Computed values

wurtzite AlN in P63mc / r2SCAN for the defects, against the other code's G0W0 band edges / p-type pinning energy E$_{pin}$(p) − E$_{VBM}$(G₀W₀) 0.85 eV / n-type doping limit below the G0W0 CBM -0.06 eV